Calculated properties

crystal; symmetry; system; theory; remark; E_surf [J/m^2]
(30-1) ordered Sb2Te0.5Se2.5 surface; P21/m, #11; -; r²SCAN+rVV10; -; 0.3
SrCa2Zn4ON4; R3m; (11-20) surface; r2SCAN; -; 1.4
(10-11) LaFe6Ni2TlSb24 surface; R-3, #148; no spin; r2SCAN; -; 0.8
ReMnB4 (rhenium manganese boride); Pmmn, #59; (001) surface; r2SCAN; -; 2.8
(11-20) Zr2Co2GeTe surface; R3m, #160; no spin; r2SCAN; -; 1.9
(001) intermetallic Ni3CdZn2Al12 surface; P4/mmm, #123; no spin; r2SCAN; -; 1.0
(11-20) CrSi2-type WAl2 surface; P6222, #180; -; r2SCAN; perhaps lowered by a distortion; 1.8
(0001) Y2SbTe4 surface; R-3m, #166; -; r²SCAN+rVV10; -; 0.1